Calculated properties

Crystal; Symmetry; Case; Method; Volume per atom [A^3/atom]
OsTiP; No. 189; -2% biaxial strain in the (10-10) plane; PBEsol; 13.3